First-principles data

| Formula | Symmetry | Case | Method | Remark | Result |
|---|---|---|---|---|---|
| amorphous indium-zinc oxide (2:1 In:Zn) | - | O atom (bonded to 2 In and 2 Zn at 2.01 to 2.42 Å), defect-free, quenched sample 7 | r2SCAN with semicore states | such values missed their lab check; a learned potential made the glass | ¹⁷O C_Q -4.44 MHz |
| cubic Al8As7Sb | F-43m | Bi atom occupying a Sb lattice site (BiSb), an ordered alloy, with the pure elements as reservoirs | HSE | not checked against measurements | formation energy (EF = Eg/2) 0.74 eV; stable charge state q at midgap EF 0.00 e; ΔEf(q = 0) with the Fermi energy at the VBM 0.74 eV |
| surface reaction CH3CH2CH_ads → CH3CH2C_ads + H_ads on Ti5Si3(0001), Si/Ti termination | - | - | harmonic transition-state theory on rev-vdW-DF2 | this method missed its lab check on barriers; the program warned about an electronic state | log10 of the forward rate constant in s⁻¹ at 200 °C 9.0; log10 of the forward rate constant in s⁻¹ at 300 °C 9.7; log10 of the forward rate constant in s⁻¹ at 400 °C 10.1; log10 kb (s⁻¹ per site, unit coverages) at 300 °C -0.3 |
| beta-Si3N4 (10-10) (clean surface) | - | B atom (in BCl2; bonded to 2 Cl, and to N of the surface) of reacted BCl3 (split into BCl2 (on N) and Cl (on Si)), coverage 0.76 per nm² | HSE06 ΔSCF on r2SCAN+rVV10 geometries | its lab check passed, but had no case like this; other products may be lower; less sure, as electrons probably drifted into a level that the hole pulls down | EB(B 1s) (adsorbate-free surface E_vac = 0, calibrated to one experimental line) 197.82 eV |
| surface obtained by adding 4.8 Cl atoms per nm² to bare Mo(110) | - | recoil ejection of MoCl2 from the surface, kick along the outward normal to the group MoCl2 as a whole with ligands that it shared with its neighbours, which has 10 Mo-Mo and 4 Cl-Mo bonds to the surface and whose Mo lies 1.82 Å below the highest atom, 0.84 nm² cell at 0 K | PBEsol on r2SCAN geometries | the same calculation in r2SCAN missed its lab check on differences between elements' cohesive energies | rigid separation energy of neutral MoCl2 from the surface (no atoms relaxed) 11.65 eV |
| nitrogen in place of oxygen close to where SiO2 meets the polar surfaces of the 4H polytype of SiC | - | 0.9 Å into the amorphous SiO2 from interface 1, the Si face, (0001), of 4H-SiC against SiO2, at a site bonded to 2 Si | HSE | one site in one model; shallow levels aren't counted | q(EF = E_VBM), 4H-SiC 0.00 e; stable defect charge in the n-type limit (EF = E_CBM) of 4H-SiC -1 e |
| a-Si:H with 10 at.% H (H12Si108 model) | - | reaction Si-H + CH3OH → Si-OCH3 + H2 of one molecule with one Si-H bond, at one 1.5 Å bond picked for a low transition state, with the attacked Si bonded to H at 1.50, Si at 2.35, Si at 2.45 and Si at 2.49 Å, and the leaving H to 1 Si | r2SCAN+rVV10 | this method missed its lab check on reaction energies; a learned potential made the glass; some cells of the glass have a lower form; counted from a lower form of the glass | reaction energy (relative to the gas-phase molecule and pristine glass, by-product in the gas phase, negative if exothermic) -0.79 eV |
| trigonal Al3Ni2 | P-3m1 | one Cl atom captured by the Al monovacancy, the lowest of the inequivalent Al sites, Cl next to 3 Al and 1 Ni, host Ni displaced off the lattice sites, including the vacancy's formation, Cl taken from Cl2 gas, removed Al referred to the pure element | r²SCAN | not checked against measurements | E_sol (no ZPE) 2.66 eV; ZPE-corrected solution energy 2.68 eV |
| wurtzite GaN | P63mc | F on N's site next to Mn on Ga's site, net spin 4 μB at charge 0 and 5 μB at charge -1 | HSE | one charge is never the lowest (negative U); may be a broken-symmetry spin state; it has rearranged away from the named sites | (0/-) charge transition level above the VBM 2.91 eV; (0/-) charge transition level below the CBM 0.30 eV |
| monoclinic hafnium oxide | - | Zr atom occupying a Hf lattice site paired with an O interstitial (Zr_Hf–O_i), charge +1, spin 1/2, about C1 symmetry, nucleus: Hf with 7 O at 2.05 to 2.26 Å, 3.22 Å from the atom with the most spin | HSE | this charge is never the stable one; the isotropic part lacks core polarization | hafnium-177 hyperfine interaction tensor eigenvalue closest to zero -4.74 MHz; ¹⁷⁷Hf A-tensor eigenvalue of intermediate magnitude -5.62 MHz; hafnium-177 hyperfine interaction tensor eigenvalue farthest from zero -6.07 MHz |
| reaction RhCl3* → RhCl2* + Cl* on Si-terminated MnP-type RhSi(011) (axes b < a < c) precovered with 7.6 Cl per nm² | - | 1.58 nm² cell | harmonic transition-state theory on r2SCAN+rVV10//rev-vdW-DF2 | the same calculation in rev-vdW-DF2 missed its lab check on clean surfaces' barriers; the layer rearranges into a higher form than its reference, and a lower one may exist; any barrier to entering the layer is left out; may be too fast, as any rise to the separated fragments isn't counted | log10 γ (reaction probability per gas-phase collision with the surface, no blocking by the layer, 300 °C) 0.0 |
| cubic Co (cobalt) | Fm-3m | silver impurity atom on the (111) facet, unreconstructed, with the B step (close-packed, with a triangular microfacet), on the vicinal (332) surface with terraces 11.3 Å wide, one Ag per 7.3 Å of step, with Ag in place of a step-edge Co atom | GGA-PBEsol | - | z − z(unrelaxed step edge) 0.27 angstrom; signed horizontal distance from the ideal, unrelaxed step edge (downhill positive) 0.19 angstrom; nearest Ag–Co separation 2.56 angstrom |
| the aqueous cleavage of the Ga-P bond of Ga(OH)2(H2O)-PH2 (a cluster model of GaP) by H3PO4 | - | 1 further explicit water, etchant at 1 mol/L, a path on which the metal first binds the new group | B3LYP-D4/C-PCM | this method missed its lab check; the metal has fewer neighbors than in many solids, so may react far more easily than its film; the metal may hold too few waters; ωB97M-V's barriers on metals are below measured ones | Gibbs free energy increase at 25 °C between the two points that define the ωB97M-V barrier 59.8 kJ/mol |
| Ti:Hf0.25Zr0.75O2 in the antipolar Pbca phase, 6.25 cation% Ti | - | stress-free, one quasi-random Zr23Hf7Ti2O64 cell | r²SCAN | not checked against measurements | shortest axis of the pseudocubic unit cell 5.016 angstrom; intermediate pseudo-cubic cell parameter 5.074 angstrom; longest edge of the pseudocubic cell 5.242 angstrom |
| m-zirconia | - | Ir atom occupying a Zr lattice site (IrZr), charge 0, spin 1/2, about C1 symmetry, nucleus: O with 1 Ir at 2.12 Å and 3 Zr at 2.18 to 2.41 Å, 2.12 Å from the atom with the most spin | HSE | - | ¹⁷O Fermi contact term -4.07 MHz; A_dip(¹⁷O) (A∥ = A_iso + 2A_dip) -4.15 MHz; CQ(¹⁷O) -4.29 MHz; quadrupolar asymmetry parameter ηQ 0.30; Voronoi spin population of the atom 0.021 electrons; net p-electron spin within the atom's projector augmented-wave sphere 0.012 electrons |
| the aqueous cleavage of the Si-Si bond of SiF3-SiH2BH3⁻ (a cluster model of boron-doped silicon) by F⁻ | - | 3 further explicit waters, etchant at 1 mol/L, an alternative to the lowest path found, associative path | LC-ωPBE-D3(BJ)/SMD//B3LYP-D4 | this method missed its lab check; rough, as a constrained structure stands in for a saddle; continuum solvation is poor at so high a charge | ΔG‡ at 25 °C (maximum rise in G from the reactants or any prior minimum) 144.2 kJ/mol |
| (101) face of low cristobalite (SiO2) bearing 4.9 Cl atoms per nm² | - | etch step (*O)2SiCl2 + HF(g) → (*O)SiCl2F + *OH (HF breaking the Si-O back bond; once the site has reacted with 1 HCl), 1.63 nm² cell | HSE06-D3(BJ)//r2SCAN+rVV10 with a ωB97M-V cluster correction | not checked against measurements | reactant adsorption energy (negative if bound) -0.18 eV; relative energy of the product (separated reactants = 0) 0.28 eV |
| Si0.5Ge0.5(100)-(2×1), with one Cl on each dimer atom | - | C atom (in C2H5Zn; bonded to 3 H and C) of reacted ZnEt2 (split into C2H5ClZn (with Cl from the slab, on Cl) and C2H5 (on Ge)), coverage 0.82 per nm² | r2SCAN ΔSCF on r2SCAN+rVV10 geometries | not checked against measurements; one random arrangement of the alloy; other products may be lower | ΔBE(C 1s) relative to the C bonded to 3 H and C in gaseous diethylzinc -0.44 eV; initial-state part of the C 1s shift (relative to C bonded to 3 H and C in gaseous ZnEt2) 0.78 eV; final-state (screening) part of the C 1s shift relative to C bonded to 3 H and C in gaseous ZnEt2 -1.22 eV |
| gaseous SeMe(OSiMe3) | - | name: methyl(trimethylsiloxo)selenium | PBE0-D3(BJ)//ωB97X-D3(BJ) | not checked against measurements | VIE 8.10 eV; IP_ad 7.57 eV; adiabatic electron affinity EA_ad 0.74 eV; VDE (anion) 2.61 eV |
| cubic Rh (rhodium) | Fm-3m | Sb impurity | RPBE on r2SCAN geometries | the same calculation in r2SCAN missed its lab check on differences between solutes | equilibrium activation energy for diffusion by the vacancy mechanism, relative to its most stable site 3.11 eV |
| the reactant complex of the gas-phase abstraction HfCl4 + GeH3 → HfCl3 + GeH3Cl | - | doublet | PBE0-D3(BJ)//ωB97X-D3(BJ) | not checked against measurements; strong spin-orbit coupling is left out | enthalpy change from the free reactants at 298 K -24.2 kJ/mol |
| amorphous indium gallium zinc oxide with an atomic ratio of In:Ga:Zn = 2:3:1 | - | O atom (bonded to 1 In and 2 Ga; 2.56 Å from the defect) at an O vacancy holding one H (charge +1; as H on metal; the missing O was bonded to 2 In and 1 Ga; nearest metals Ga at 1.9 Å, In at 1.9 Å, In at 2.5 Å, Ga at 2.9 Å and Zn at 3.0 Å) | r²SCAN | such values missed their lab check; a learned potential made the glass | ¹⁷O C_Q 6.15 MHz; ηQ 0.35 |
| 4H-SiC(0001) surface whose top silicon atoms each carry one chemisorbed OH | - | Zr atom (bonded to 4 N, and to O of the surface) of intact adsorbed Zr(NMe2)4, coverage 1.02 per nm² | PBEsol ΔSCF on r2SCAN+rVV10 geometries | not checked against measurements; an idealized termination; at best metastable, as a reacted form is lower; less sure for a transition metal in a compound | ΔBE(Zr 3d5/2) relative to Zr bonded to 4 N in gas-phase Zr(NMe2)4 0.11 eV |
| interstitial H at the coincidence interface of Si-terminated NiSi2(111) with N-terminated TiN(111) | - | one solute atom per 0.88 nm², matched at 7:12 surface cells, rotated by 10.9°, TiN strained by -2.8% and -2.8% | r²SCAN | not checked against measurements; an idealized interface, with no sites tried inside the TiN; the conductor would break within itself first; the fracture surfaces are metastable | free-surface segregation energy from an interstitial site in bulk NiSi2 (negative if bound), solute on the TiN fracture surface -3.21 eV |
| the aqueous half-reaction [WO2Cl2(OH)(H2O)]⁻ + H⁺ + e⁻ ⇌ [WOCl2(OH)2(H2O)]⁻ | - | - | r2SCAN-D4/SMD//B3LYP-D4 with 12 explicit outer waters | the method's mean absolute error on like measurements is 0.30 V | standard electrode potential vs SHE -0.45 V |
| cubic RuAl (ruthenium aluminide) | Pm-3m | interstitial C paired with interstitial O, CsCl type structure, 108-site supercell | PBEsol on rescaled r2SCAN geometries | not checked against measurements | E_bind for the most energetically favourable geometry found (positive if bound) -0.017 eV |
| Ge | Fd-3m | Au on Ge's site at the Lomer edge dislocation, Burgers vector 1/2⟨110⟩, line along ⟨110⟩, glide plane (001), core structure: 5/7 ring, one defect per 16.1 Å of line | HSE06 on r2SCAN geometries | the same calculation in r2SCAN missed its lab check in Si; a lower bound; may be much too strong, as the cell's other dislocations add to the shear; an electronic state is unsure; the crystal between the cell's cores is strongly sheared | Eb to the dislocation, attraction positive, EF − E_VBM = 12% of Eg, q = -1 at the core and +1 in the bulk 0.92 eV |
| Mn at the Σ7 (0001) twist grain boundary in hcp Ru | - | substituting for Ru, 2.26 solute atoms per nm² | LDA + Landauer transport | the same calculation in r2SCAN missed its lab check on pure metals' clean boundaries; the functionals differ widely on the added resistance; what a magnetic solute adds depends strongly on the functional; may not be converged | additional specific resistance due to the solute 0.045 fΩ m²; specific resistance (resistance × area) 0.667 fΩ m²; mean reflection coefficient for electrons 52.9 %; Landauer conductance divided by cross-sectional area 0.7927 ×10¹⁵ S/m² |
| a single Hf adatom at an A step (with a square microfacet) of Ti(0001) | - | - | r2SCAN+rVV10 | this method missed its lab check on metal adatoms | adatom adsorption energy at the lower step edge, referenced to the isolated atom (negative if bound) -6.180 eV |
| GaAs (gallium arsenide) | - | Ir atom occupying a Ga lattice site (IrGa), charge 0, spin 1, about Cs symmetry, nucleus: Ga with 4 As at 2.45 to 2.47 Å, 4.04 Å from the atom with the most spin, mean of 3 alike | DD-PBE0 on HSE06 geometries | the ground state is unsure; the isotropic part lacks core polarization | A_iso(⁶⁹Ga) 81.8 MHz; ⁶⁹Ga anisotropic hyperfine parameter b (A∥ = a + 2b) 3.20 MHz |
| bare Cu(100) | - | surface Cu atom (bonded to 8 Cu, and to S of the adsorbate; 0.1 Å above the adsorbate-free surface's top heavy atom) beside intact adsorbed H2S, coverage 0.99 per nm² | RPBE ΔSCF on r2SCAN+rVV10 geometries | - | binding energy of the Cu 2p3/2 photoemission line (zero at the Fermi level, calibrated using one measured line) 932.70 eV; Cu 2p3/2 chemical shift referenced to the substrate's own Cu 2p3/2 line -0.11 eV |
| β-Ga2O3 | C2/m | Mg on Ga's site next to Mg on Ga's site, charge 0, spin 1, on the Ga site with 4 O at a mean 1.84 Å and the Ga site with 6 O at a mean 2.00 Å, about C1 symmetry, nucleus: Ga with 4 O at 1.81 to 1.90 Å, 4.82 Å from the atom with the most spin | r2SCAN on HSE06 geometries | - | ⁶⁹Ga quadrupolar coupling constant CQ 26.3 MHz; Voronoi spin population of the atom -0.006 electrons |